| Formula | Theory | Remark | Result |
|---|---|---|---|
| interstitial F in loosely packed, low-density amorphous InGaZnO₄ (4.75 g/cm³) | DD-PBE0 | a learned potential made the glass; not checked against measurements; a lower hop is often missed; one hop doesn't show how mobile it is | σ(E_a) over sites, lowest single hop of F, q = -1 0.47 eV |
| substitutional Cl on the O site in amorphous Ga-Zn-O (Ga:Zn = 2:1) | HISS | a learned potential made the glass; not checked against measurements; a lower hop is often missed; one hop doesn't show how mobile it is | σ(E_a) over sites, lowest single hop of Cl, q = +1 0.97 eV |
| O-site vacancy in 9:1 In:Sn amorphous oxide (cation atomic ratio) | HSE06 (relaxed in HSE06) | a learned potential made the glass; not checked against measurements | standard deviation among sites of the lowest single-hop migration barrier of the vacancy, charge state +2 0.26 eV |
| F on O's site in amorphous In-Ga oxide (In:Ga = 3:1) | HISS | a learned potential made the glass; not checked against measurements; a lower hop is often missed; one hop doesn't show how mobile it is | σ(E_a) over sites, lowest single hop of F, q = +1 0.54 eV |